Calculated properties

the gas-phase reaction Ru(tmm)(CO)2 + SiH3NHSiH3 → RuH(N(SiH3)2)(tmm)(CO)2 (second reactant: a molecular model of an imide bridge; surface modeled: silicon nitride; tmm: trimethylenemethane) was studied in PW6B95-D3(BJ)//ωB97X-D3(BJ) (remark: not checked against measurements), where its transition-state enthalpy relative to the separated reactants at 298 K for the triplet pathway equals 226.2 kJ/mol.

the formation of Ru(SiH2Cl)(dmbd)Cl(CO)2 by gas-phase oxidative addition of SiH2Cl2 to Ru(dmbd)(CO)2 (dmbd: 2,3-dimethylbutadiene) was studied in PBE0-D3(BJ)//ωB97X-D3(BJ) (remark: the same calculation in ωB97M-V missed its lab check on activation energies; part of the path wasn't followed, so the barrier may be higher), where its activation enthalpy at 298 K relative to the separated reactants on the singlet surface equals -9.2 kJ/mol.

Within r2SCAN-D4//ωB97M-V, the gas-phase reaction NiCl2 + H2 → NiHCl + HCl (remark: not checked against measurements; the saddle lies below the separated products; oxidative addition wasn't searched) is found to have a Δ‡H (one step, 298 K, from separated reactants) of 104.1 kJ/mol.

Within RPBE//PBE0-D3(BJ), the gas-phase reaction SiH3I → SiH2 + HI (remark: the same calculation in ωB97M-V missed its lab check on main-group barriers; the saddle lies below the separated products) is found to have an activation enthalpy ΔH‡ at 298 K, one step of 261.9 kJ/mol.

the vapor-phase ligand metathesis of SiH3N(CH3)2 with Al(CH3)2Cl giving SiH2ClN(CH3)2 and AlH(CH3)2 was studied in PBE0-D3(BJ)//ωB97X-D3(BJ) (remark: not checked against measurements; the saddle lies below the separated products), where its activation enthalpy at 298 K relative to the separated reactants on the singlet surface equals 28.8 kJ/mol.

Within r2SCAN-D4//PBE0-D3(BJ), the gas-phase reaction SiH2Cl2 + HF → SiHFCl2 + H2 (remark: not checked against measurements; the barrier from the reactants' complex may be much higher) is found to have a Δ‡H (one step, 298 K, from separated reactants) of 104.8 kJ/mol.

the gas-phase reaction AlMe2(NHEt) → AlHMe2 + HN=CHMe was studied in r2SCAN-D4//PBE0-D3(BJ) (remark: not checked against measurements; the saddle lies below the separated products), where its ΔH‡_298K for a single step equals 127.6 kJ/mol.

Within ωB97M-V//PBE0-D3(BJ), the gas-phase reaction TeH(vinyl) → TeH2 + C2H2 (remark: not checked against measurements; spin-contaminated) is found to have a ΔH‡_298K for a single step of 251.0 kJ/mol, a one-step activation free energy at 298 K and 1 bar of 239 kJ/mol, a one-step activation free energy at 500 K and 1 bar of 233 kJ/mol and a one-step activation free energy at 700 K and 1 bar of 228 kJ/mol.

Within PBE0-D3(BJ), the gas-phase reaction Al(hfac)3 + H2O → Al(OH)(hfac)2 + Hhfac (hfac: hexafluoroacetylacetonato) (remark: not checked against measurements; the saddle lies below the separated products; the barrier from the reactants' complex may be much higher) is found to have a Δ‡H (one step, 298 K, from separated reactants) of 88.4 kJ/mol and a ΔS_act at 298 K, 1 bar (one step, reactants at infinite separation) of -131 J/(mol K).

Within optB88-vdW//PBE0-D3(BJ), the gas-phase reaction BH2I → BI + H2 (remark: the same calculation in ωB97M-V missed its lab check on main-group barriers) is found to have an activation enthalpy ΔH‡ at 298 K, one step of 343.4 kJ/mol.

the gas-phase protolysis Pt(acac)2 + HI → Pt(acac)I + Hacac (Hacac: acetylacetone (enol), acac: acetylacetonate) was studied in PBE0-D3(BJ)//ωB97X-D3(BJ) (remark: the same calculation in ωB97M-V missed its lab check on activation energies), where its activation enthalpy at 298 K relative to the separated reactants on the singlet surface equals 88.0 kJ/mol.

the gas-phase abstraction Ni(EtCp)2 + H → Ni(cyclo[C(CHCH3)CHCHCHCH])(EtCp) + H2 was studied in r2SCAN-D4//ωB97X-D3(BJ) (remark: the same calculation in ωB97M-V missed its lab check on activation energies), where its ΔH‡ (298 K, doublet path, vs. separated reactants) equals -3.4 kJ/mol.

Within rev-vdW-DF2//PBE0-D3(BJ), the gas-phase reaction Si2Cl6 → SiCl4 + SiCl2 (remark: the same calculation in ωB97M-V missed its lab check on main-group barriers) is found to have an activation enthalpy ΔH‡ at 298 K, one step of 169.7 kJ/mol.

the gas-phase reaction HMe-amd → CH3NCCH2 + CH3NH2 (HMe-amd: N,N'-dimethylacetamidine) was studied in CCSD(T)//PBE0-D3(BJ) (remark: the same calculation in ωB97M-V missed its lab check on main-group barriers), where its activation enthalpy ΔH‡ at 298 K, one step equals 313.0 kJ/mol.

the gas-phase reaction Y(iPr-fmd)3 + NH3 → Y(NH2)(iPr-fmd)2 + HiPr-fmd (iPr-fmd: N,N'-diisopropylformamidinato) was studied in ωB97M(2)//PBE0-D3(BJ) (remark: not checked against measurements; the saddle lies below the separated products; the barrier from the reactants' complex may be much higher), where its Δ‡H (one step, 298 K, from separated reactants) equals 9.1 kJ/mol.

Within r2SCAN+rVV10//ωB97M-V, the gas-phase reaction SiH3Br → SiH2 + HBr (remark: the same calculation in ωB97M-V missed its lab check on main-group barriers; the saddle lies below the separated products) is found to have an activation enthalpy ΔH‡ at 298 K, one step of 285.6 kJ/mol.

Within ωB97M-V//ωB97X-D3(BJ), the gas-phase abstraction SiH3CH3 + OH → SiH3CH2 + H2O (remark: this method missed its lab check on activation energies) is found to have a ΔH‡ (298 K, doublet path, vs. separated reactants) of 5.3 kJ/mol.

Within ωB97M-V//PBE0-D3(BJ), the gas-phase reaction AlBr3 + HF → AlFBr2 + HBr (remark: not checked against measurements; the saddle lies below the separated products; the reactants first form a complex; the barrier from the reactants' complex may be much higher) is found to have a Δ‡H (one step, 298 K, from separated reactants) of -35.8 kJ/mol, a one-step Gibbs activation energy at 298 K and 1 bar with respect to the free reactants of 4 kJ/mol, a one-step Gibbs activation energy at 500 K and 1 bar with respect to the free reactants of 33 kJ/mol and a one-step Gibbs activation energy at 700 K and 1 bar with respect to the free reactants of 61 kJ/mol.

Within ωB97M-V, the gas-phase reaction WBr6 + H2 → WHBr5 + HBr (remark: not checked against measurements) is found to have a Δ‡H (one step, 298 K, from separated reactants) of 85.0 kJ/mol, a one-step Gibbs activation energy at 298 K and 1 bar with respect to the free reactants of 118 kJ/mol, a one-step Gibbs activation energy at 500 K and 1 bar with respect to the free reactants of 141 kJ/mol, a one-step Gibbs activation energy at 700 K and 1 bar with respect to the free reactants of 165 kJ/mol and a ΔS_act at 298 K, 1 bar (one step, reactants at infinite separation) of -112 J/(mol K).

Within PBE0-D3(BJ)//ωB97X-D3(BJ), the gas-phase protolysis Rh(C2H4)2Cp + HCl → Rh(C2H4)2Cl + CpH (remark: the same calculation in ωB97M-V missed its lab check on activation energies; a lower saddle may exist) is found to have an activation enthalpy at 298 K relative to the separated reactants on the singlet surface of 90.3 kJ/mol.

the gas-phase reaction SiMe(NMe2)3 + NH3 → SiMe(NH2)(NMe2)2 + HNMe2 was studied in PBE0-D3(BJ) (remark: not checked against measurements; the barrier from the reactants' complex may be much higher), where its Δ‡H (one step, 298 K, from separated reactants) equals 141.3 kJ/mol and its ΔS_act at 298 K, 1 bar (one step, reactants at infinite separation) equals -173 J/(mol K).

Within CCSD(T)//ωB97X-D3(BJ), the reaction of BCl3 with HCOOH to form BCl2OCHO and HCl in the gas phase (remark: the same calculation in ωB97M-V missed its lab check on activation energies) is found to have an activation enthalpy at 298 K relative to the separated reactants on the singlet surface of -3.6 kJ/mol.

the gas-phase reaction Mg(OMe)2 → MgH(OMe) + HCHO was studied in CCSD(T)//PBE0-D3(BJ) (remark: not checked against measurements; the saddle lies below the separated products), where its ΔH‡_298K for a single step equals 166.1 kJ/mol.

the gas-phase reaction ZnCl(NiPr2) → ZnCl(NHiPr) + propene was studied in PBE0-D3(BJ) (remark: not checked against measurements), where its ΔH‡_298K for a single step equals 257.2 kJ/mol and its ΔS‡ (298 K, 1 bar), one step equals -7 J/(mol K).